Calculated properties

When the ordered Ga0.5Al0.5Bi (11-20) surface in P3m1 (6.7 Å film) is calculated with RPBE (remark: doubtful: it includes the strain energy of another functional's geometry), the surface energy is 0.2 J/m².
We ran RPBE on the β-Sn3N4 (0001) surface (8.6 Å film) (remark: doubtful: it includes the strain energy of another functional's geometry) and found that its surface energy is 1.3 J/m².
When the KHg2 (110) surface in Imma (6.5 Å film) is calculated with PBEsol, the surface energy is 0.3 J/m².
We ran EAM (force field) on the FePt2Ni2 (10-11) surface in R-3m (4.6 Å film) and found that its surface energy is 2.2 J/m².
When the (100) surface of Co2ZrSi2 in I4/mmm (3.7 Å film) is calculated with r²SCAN (remark: doubtful: it includes the strain energy of another functional's geometry), the surface energy is 2.6 J/m².
We ran PBEsol on the ordered PbSe0.5Te0.5 (110) surface in Pmc2_1 (12.7 Å film) (remark: doubtful) and found that its surface energy is 0.1 J/m².
We ran PBEsol on the LiScO2 (001) surface in P4_12_12 (8.2 Å film) and found that its surface energy is 1.3 J/m².
When the Mg2SnO4 (010) surface in Pbam (14.7 Å film) is calculated with LAK (remark: doubtful: it includes the strain energy of another functional's geometry), the surface energy is 1.2 J/m².
When the RuNi (101) surface in P4/mmm (8.5 Å film) is calculated with PBE, the surface energy is 2.0 J/m².
We ran PET-OMat-S+D3(BJ) (machine-learned potential) on the In3Ga2As3Sb2 (11-20) surface in R3m (8.6 Å film) and found that its surface energy is 0.6 J/m².
When the alpha-NaFeO2-type KBiS2 (11-20) surface (4.2 Å film) is calculated with MACE-MPA-0 (machine-learned potential), the surface energy is 0.2 J/m².
We ran PBEsol on the NiMn (10-10) surface in R-3m (3.5 Å film) (remark: doubtful) and found that its surface energy is 3.1 J/m².
We ran PBE on the W2MoGe2Si4 (010) surface in Imm2 (14.7 Å film) and found that its surface energy is 2.2 J/m².
When the wurtzite BN (11-20) surface (12.8 Å film) is calculated with SCAN (remark: doubtful: it includes the strain energy of another functional's geometry), the surface energy is 2.4 J/m².
When the (110) surface of NaYAgIn in P4mm (5.1 Å film) is calculated with LDA (remark: doubtful: it includes the strain energy of another functional's geometry), the surface energy is 0.8 J/m².
When the CoSn2 (101) surface in I4/mcm (10.4 Å film) is calculated with PBE, the surface energy is 0.7 J/m².
When the LaScAl2O6 (100) surface in Imm2 (10.7 Å film) is calculated with r²SCAN (remark: doubtful: the cells may differ in a second way, such as a distortion that only some of them made, so their differences needn't come from the stated change), the surface energy is 1.3 J/m².
We ran MEAM (force field) on the (111) surface of PtCu3 in Pm-3m (10.8 Å film) and found that its surface energy is 1.4 J/m².
We ran MACE-MPA-0 (machine-learned potential) on the CdSnSb2 (11-20) surface in R3m (4.7 Å film) and found that its surface energy is 0.3 J/m².
When the La4BiSb (100) surface in I4mm (7.0 Å film) is calculated with PET-MAD-S 1.6 (machine-learned potential), the surface energy is 0.9 J/m².
We ran PBE+D4 on the Al5InSb6 (10-10) surface in P31m (6.5 Å film) (remark: doubtful: it includes the strain energy of another functional's geometry) and found that its surface energy is 0.7 J/m².
When the zinc blende CdTe (110) surface (9.3 Å film) is calculated with PBE (remark: doubtful: it includes the strain energy of another functional's geometry), the surface energy is 0.2 J/m².
We ran PBEsol on the IrAgSi2 (100) surface in Pmn2_1 (5.4 Å film) and found that its surface energy is 1.5 J/m².
When the ilmenite-type LiNbO3 (11-20) surface in R-3 (10.4 Å film) is calculated with PBE (remark: doubtful: it includes the strain energy of another functional's geometry), the surface energy is 0.8 J/m².
When the zinc blende AlAs (110) surface (12.2 Å film) is calculated with SevenNet-0 (machine-learned potential), the surface energy is 0.6 J/m².
We ran PET-MAD-S 1.6 (machine-learned potential) on the Li2MgTl (110) surface in Fm-3m (9.4 Å film) and found that its surface energy is 0.6 J/m².
When the HgGeSb2 (11-20) surface in R3m (6.7 Å film) is calculated with PBEsol, the surface energy is 0.3 J/m².
When the alpha-MoB2 (10-11) surface in P6/mmm (10.2 Å film) is calculated with r²SCAN, the surface energy is 0.9 J/m².
We ran PET-MAD-S 1.6 (machine-learned potential) on the AuTlSe2 (100) surface in I-4m2 (3.7 Å film) and found that its surface energy is 0.2 J/m².
We ran PBEsol on the PtTe2 (10-10) surface in P-3m1 (14.0 Å film) and found that its surface energy is 0.7 J/m².
We ran r²SCAN on the LiSbTe2 (10-10) surface in P-3m1 (3.7 Å film) (remark: doubtful: it includes the strain energy of another functional's geometry) and found that its surface energy is 0.4 J/m².
When the Au3Ag (010) surface in C2/m (4.3 Å film) is calculated with PBEsol, the surface energy is 1.3 J/m².